First-principles data

At the r²SCAN+rVV10 level, the etch step *AlF + *N + HF(g) + HF(g) → *AlF-F + *N-H + HF(g) (HF splitting its H-F bond over AlF and N, with a second HF as the proton's relay) on AlN(0001) bearing 0.75 F per topmost Al (at a site with one N that starts bonded to Al at 1.91, Al at 1.93, Al at 1.94 and Al at 1.95 Å, 1.00 nm² cell) (remark: other bonds change too; the polar slab has an unscreened field) shows a d(Al–F) of the new bond in the product of 1.68 Å and a d(N–H) of the new bond in the product of 1.01 Å.